DFT results

formula  symmetry  case  theory  remark  substitutional energy [eV]
LiZrPdIn intermetallic  F-43m, cubic  Cd_In, site fraction 1/8  r²SCAN  -  1.2
Y4As3Te  Pmmm, orthorhombic  Se_Te, site fraction 1/4  r²SCAN  -  -1.2
zinc gallium selenide (ZnGa2Se4)  P-42m, tetragonal  Bi_Se, site fraction 1/16  r²SCAN  -  2.3
Mg2Pd4In3  P-3m1  Ni substituting for Pd (14-fold site), 1 in 16  PET-OMat-S (machine-learned potential)  -  0.8
A15 Nb3Ir  -  Si_Ir, site fraction 1/8  r²SCAN  -  0.4
Ta2AlC MAX phase  P6_3/mmc, hexagonal  Si_Al, site fraction 1/8  r²SCAN  doubtful  0.5
Al4N3P  P3m1, trigonal  Se_P, site fraction 1/4  DFT-LDA  doubtful: it includes the strain energy of another functional's geometry  0.4
CaMg8  I4/mmm  Zn substituting for Mg (next to 1 Ca and 11 Mg), 1 in 24  optB86b-vdW  doubtful: it includes the strain energy of another functional's geometry  -0.1
Y2ZnAl intermetallic  Amm2, orthorhombic  Cd_Zn, site fraction 1/6  GGA-PBEsol  -  0.1
SnSi9  Cm  Al substituting for Si (site 4 of 5), 1 in 45  GGA-PBEsol  doubtful  0.6
SrAgIn  P31m  Au substituting for Ag (next to 3 In and 6 Sr), 1 in 9  r²SCAN+SOC  doubtful: it includes the strain energy of another functional's geometry  -1.0
Al6N3P2As  Pm, monoclinic  Te_As, site fraction 1/4  GGA-PBEsol  -  1.1